r2SCAN predicts that the (110) surface of La2MoO6 (space group P21/c) has a surface energy of 0.60 J/m2.
r2SCAN predicts that the (001) surface of NiFe2O4 (space group Imma) (remark: may be polar) has a surface energy of 1.27 J/m2.
r²SCAN+rVV10 predicts that a (10-11)-oriented MnSnO₆H₆ surface (space group R-3) has a surface energy of 0.67 J/m2.
r2SCAN predicts that a (0001)-oriented PaRbN₂ surface (space group R-3m) has a surface energy of 0.56 J/m2.
PBEsol predicts that a (10-14)-oriented ordered LaBeGe₀.₅Si₀.₅ surface (space group P6₃mc) has a surface energy of 1.24 J/m2.
r2SCAN predicts that a (0001)-oriented SnGaO₂ surface (space group R-3m) has a surface energy of 0.31 J/m2.
r2SCAN predicts that a (111)-oriented Heusler TiFe₂Sb surface has a surface energy of 1.62 J/m2.
r2SCAN gives a (0001)-oriented rhodium sesquioxide surface (space group R-3c) a surface energy of 1.60 J/m2.
r²SCAN+rVV10 predicts that a (110)-oriented C₁₉N surface (space group P-1) (remark: may be polar) has a surface energy of 3.60 J/m2.
r²SCAN+rVV10 gives a (110)-oriented ordered Mg₀.₁₂₅Hg₀.₅Zn₀.₃₇₅S surface (space group P-4) a surface energy of 0.53 J/m2.
r²SCAN+U gives a (310)-oriented MnCs₃Cl₅ surface (space group I4/mcm) a surface energy of 0.19 J/m2.
r2SCAN predicts that a (0001)-oriented MnZnO₂ surface (space group P3m1) (remark: may be polar) has a surface energy of 1.25 J/m2.